First-principles data

DFT (r2SCAN) gives a (1 1 0)-oriented As2 In3 Sb1 surface [No. 36] (8.6 Å thick film) an ionization potential (IP) of 5.2 eV.
hybrid DFT (HSE06) gives a (0 1 0)-oriented Al2 Ga1 P2 Sb1 surface [No. 8] (6.0 Å thick film) an ionization potential (IP) of 5.8 eV.
hybrid DFT (HSE06) predicts that a (0 1 0)-oriented ordered Ga0.4Al0.6As0.2Sb0.8 surface [No. 8] (4.3 Å thick film) has an ionization potential (IP) of 5.5 eV.
DFT (r2SCAN) gives a (0 1 0)-oriented ordered Mg0.2Cd0.8Se0.2Te0.8 surface [No. 8] (4.5 Å thick film) an ionization potential (IP) of 5.8 eV.
DFT (r2SCAN) predicts that the (010) surface of imiterite (Ag2HgS2) [P21/c] (11.8 Å film) has an ionization potential (IP) of 5.6 eV.
HISS predicts that the (110) surface of VN [I41md] (6.6 Å film) has an ionization potential (IP) of 3.7 eV.
MS1 gives the (001) surface of Ag2TeO3 [P21/c] (10.8 Å film) an ionization potential (IP) of 4.9 eV.
DFT (LDA) gives a (1 0 0)-oriented Bi1 Ca1 I1 O2 surface [No. 107] (9.9 Å thick film) an ionization potential (IP) of 4.5 eV.
DFT (r2SCAN) predicts that the (100) surface of Cd2HgSSe2 [I-4m2] (6.4 Å film) has an ionization potential (IP) of 5.7 eV.
hybrid DFT (HSE06) predicts that a (1 0 0)-oriented K1 Li2 Sb1 Se4 surface [No. 121] (10.5 Å thick film) has an ionization potential (IP) of 6.4 eV.
HSE06+D3(BJ) gives a sheet of H1 Hf1 I1 Te1 [No. 160] (thickness 1 layer) (remark: doubtful) an ionization potential (IP) of 4.6 eV.
DFT (PBEsol) gives the (001) surface of LaCrS3 [Pnma] (13.0 Å film) an ionization potential (IP) of 4.6 eV.
HSEsol gives a (11-20)-oriented Ac1 Mg1 O6 Re1 surface [No. 149] (7.9 Å thick film) an ionization potential (IP) of 7.3 eV.
hybrid DFT (HSE06) predicts that a (1 0 0)-oriented Br1 I2 Li3 surface [No. 44] (10.9 Å thick film) has an ionization potential (IP) of 7.3 eV.
r2SCAN+D3(BJ)-ATM predicts that a sheet of Cu2 Hf1 Se3 [No. 11] (2-layer) has an ionization potential (IP) of 4.9 eV.
HISS+SOC predicts that a (1 0 0)-oriented Cs1 Li2 Sb1 surface [No. 59] (4.8 Å thick film) has an ionization potential (IP) of 3.0 eV.
rMS-RPBEl gives a (11-20)-oriented Cu1 Sb1 Yb1 surface [No. 186] (8.9 Å thick film) (remark: 4f levels left out) an ionization potential (IP) of 3.3 eV.
DFT (LDA) gives a sheet of SnZnSSe [P3m1] (3 layers) (remark: doubtful) an ionization potential (IP) of 5.0 eV.
WC predicts that a (11-20)-oriented La2 O6 Pt1 Zn1 surface [No. 148] (5.7 Å thick film) has an ionization potential (IP) of 5.2 eV.
DFT (PBEsol) gives the (11-20) surface of RbKAg2Te2 [P-3m1] (7.1 Å film) an ionization potential (IP) of 4.5 eV.
HSEsol predicts that a (0 1 0)-oriented Ga3 N1 P2 surface [No. 44] (21.9 Å thick film) has an ionization potential (IP) of 5.7 eV.
hybrid DFT (HSE06) predicts that a (11-20)-oriented Lu1 O3 Y1 surface [No. 161] (5.7 Å thick film) has an ionization potential (IP) of 6.5 eV.
r2SCAN+D4 predicts that a (1 0 0)-oriented Al5 As6 In1 surface [No. 5] (18.3 Å thick film) has an ionization potential (IP) of 5.5 eV.
EV93 gives a (11-20)-oriented Hg1 P1 Sb1 surface [No. 156] (3.8 Å thick film) an ionization potential (IP) of 4.3 eV.
HSEsol predicts that a (1 0 0)-oriented As1 Rh1 Te1 surface [No. 29] (9.2 Å thick film) has an ionization potential (IP) of 5.2 eV.
DFT (r2SCAN) gives a (0 1 0)-oriented Cu1 S1 Te1 Y1 surface [No. 14] (11.0 Å thick film) an ionization potential (IP) of 5.3 eV.
r2SCAN+D4 gives a (11-20)-oriented Ag1 O2 Tl1 surface [No. 166] (3.4 Å thick film) an ionization potential (IP) of 5.7 eV.
PBEsol+D3(BJ) predicts that a (10-10)-oriented Br2 Cl1 Cs3 surface [No. 164] (8.7 Å thick film) has an ionization potential (IP) of 4.6 eV.
DFT (r2SCAN) gives a (1 1 0)-oriented chalcopyrite CdSnSb2 surface (9.2 Å thick film) an ionization potential (IP) of 4.8 eV.
r2SCAN+SOC gives a (1 0 1)-oriented Mg1 N2 Zr1 surface [No. 141] (12.0 Å thick film) an ionization potential (IP) of 4.4 eV.
HSEsol gives a (0 1 0)-oriented Cd2 P4 Sr3 surface [No. 12] (8.6 Å thick film) an ionization potential (IP) of 3.4 eV.
r2SCAN+D3(BJ) gives a (1 0 0)-oriented ordered Sc0.25In0.5Al0.25N surface [No. 82] (12.0 Å thick film) an ionization potential (IP) of 5.4 eV.